MACE-MPA-0 (machine-learned potential) predicts that iodine at the tellurium position (next to 3 Ge) in a sheet of GeSb2SeTe3 (sublattice concentration 1/12) has a substitution energy E_sub of -0.6 eV.
PW91 gives antimony at the germanium position in Ge3Si3N8 [#146] (sublattice concentration 1/6) (remark: doubtful: it includes the strain energy of another functional's geometry) a substitution energy E_sub of 3.4 eV.
r2SCAN gives Zn substituting for Ga (2-fold site) in PdGa5 [I4/mcm] (1 in 20) (remark: doubtful) a substitution energy E_sub of 0.0 eV.
LAK predicts that tellurium at the bromine position in Be2YN2Br [#187] (sublattice concentration 1/4) (remark: doubtful: it includes the strain energy of another functional's geometry) has a substitution energy E_sub of 1.9 eV.
PBE gives barium at the strontium position in SrHfP2 [#166] (sublattice concentration 1/7) (remark: doubtful: it includes the strain energy of another functional's geometry) a substitution energy E_sub of 0.5 eV.
r2SCAN predicts that manganese at the copper position in Cu2ZnGeTe4 [#121] (sublattice concentration 1/8) has a substitution energy E_sub of -0.3 eV.
r2SCAN predicts that Si substituting for In (site 6 of 6) in In3As2Sb [P1] (1 in 12) (remark: doubtful) has a substitution energy E_sub of 1.4 eV.
MACE-MPA-0+D3(BJ) (machine-learned potential) predicts that carbon at the nitrogen position (next to 1 Al and 5 Sc) in Sc3AlN4 [#139] (sublattice concentration 1/16) has a substitution energy E_sub of 3.6 eV.
PBE predicts that phosphorus at the carbon position (site 2 of 3) in Mo6C5 [#12] (sublattice concentration 1/15) (remark: doubtful: it includes the strain energy of another functional's geometry) has a substitution energy E_sub of 0.8 eV.
PBE gives Ge substituting for Sb in Cu2Sb [P4/nmm] (1 in 8) a substitution energy E_sub of 0.2 eV.
PBE gives Pb substituting for Ga (site 2 of 2) in Ga3AlP4 [Amm2] (1 in 12) a substitution energy E_sub of 2.2 eV.
PBEsol predicts that oxygen at the nitrogen position (site 2 of 2) in TaNbN [#157] (sublattice concentration 1/9) has a substitution energy E_sub of -0.4 eV.
LAK predicts that germanium at the gallium position (site 1 of 2) in GaAl3N4 [#8] (sublattice concentration 1/4) (remark: doubtful: it includes the strain energy of another functional's geometry) has a substitution energy E_sub of 3.6 eV.
r²SCAN+D3(BJ) gives phosphorus at the sulfur position (site 2 of 4) in InGa3S4 [#156] (sublattice concentration 1/16) a substitution energy E_sub of 1.9 eV.
PBE gives zirconium at the niobium position in Ta4NbN5 [#187] (sublattice concentration 1/4) (remark: doubtful: it includes the strain energy of another functional's geometry) a substitution energy E_sub of -0.5 eV.
RPBE gives Te substituting for Sb in In2PSb [P3m1] (under +0.5% of biaxial strain in the (0001) plane, 1 in 9) (remark: doubtful: it includes the strain energy of another functional's geometry) a substitution energy E_sub of 0.0 eV.
PBEsol gives cadmium at the gallium position in Pd5GaAs [#123] (sublattice concentration 1/4) a substitution energy E_sub of 0.8 eV.
PBE predicts that cadmium at the aluminum position (site 3 of 3) in TiTaAl6 [#65] (doped at 1 in 24, biaxially strained by +1.5% in the (001) plane (tetragonal {110})) has a substitution energy E_sub of 1.4 eV.
r2SCAN predicts that germanium at the aluminum position in GaAlAsSb [#160] (sublattice concentration 1/7) has a substitution energy E_sub of 1.8 eV.
SevenNet-l3i5 (machine-learned potential) predicts that zinc at the aluminum position (next to 8 Al, 2 Nb and 2 Ta) in TaNbAl6 [#12] (sublattice concentration 1/18) has a substitution energy E_sub of 0.5 eV.
PBEsol predicts that nitrogen at the oxygen position (site 5 of 5) in Ag2Nb4O11 [#161] (sublattice concentration 1/22) has a substitution energy E_sub of 4.7 eV.
LDA gives arsenic at the sulfur position (next to 3 Ta) in TaMoS4 [#187] (sublattice concentration 1/16) (remark: doubtful: it includes the strain energy of another functional's geometry) a substitution energy E_sub of 2.4 eV.
MACE-MPA-0 (machine-learned potential) gives lead at the indium position (site 2 of 3) in Th3In5 [#63] (sublattice concentration 1/20) a substitution energy E_sub of 0.2 eV.
PET-OMat-S (machine-learned potential) predicts that antimony at the selenium position (site 3 of 5) in Pt3TeSe5 [#156] (sublattice concentration 1/20) (remark: doubtful: it includes the strain energy of another functional's geometry) has a substitution energy E_sub of 0.1 eV.
r2SCAN gives Al substituting for Ga (6-fold site) in InGaSb2 [Cm] (1 in 8) a substitution energy E_sub of 0.1 eV.
SCAN predicts that strontium at the barium position in perovskite barium stannate (sublattice concentration 1/8) (remark: doubtful: it includes the strain energy of another functional's geometry) has a substitution energy E_sub of 0.0 eV.
PBE+D3(BJ) predicts that indium at the molybdenum position (site 1 of 4) in Mo4S5Se3 [#156] (sublattice concentration 1/12) has a substitution energy E_sub of 4.6 eV.
PBE predicts that chlorine at the tellurium position in zinc telluride (sublattice concentration 1/16) has a substitution energy E_sub of 0.6 eV.
SevenNet-l3i5+D3(BJ) (machine-learned potential) predicts that chlorine at the oxygen position (next to 5 Mg and 1 Zn) in Mg4ZnO5 [#12] (sublattice concentration 1/15) has a substitution energy E_sub of 4.9 eV.
PET-OMat-S+D3(BJ) (machine-learned potential) gives Sb substituting for Te in cinnabar-type CdTe [P3121] (1 in 12) a substitution energy E_sub of 1.2 eV.
PBE+D3 predicts that nitrogen at the phosphorus position (next to 3 Al and 1 P) in GaAlP2 [#160] (sublattice concentration 1/14) (remark: doubtful: it includes the strain energy of another functional's geometry) has a substitution energy E_sub of 0.1 eV.
PBEsol predicts that antimony at the bismuth position in BaMg2Bi2 [#164] (sublattice concentration 1/12) has a substitution energy E_sub of -0.3 eV.